{"formula": "La5Al2Ge", "sg": "I4/mcm", "xc": "r²SCAN", "volume [Å³/atom]": 30}